Calculated properties

hexagonal lithium phosphide (P6_3/mmc), +1% (11-20) biaxial strain | DFT (PBE) | perpendicular strain ε⊥ along the (11-20) normal: -0.292 %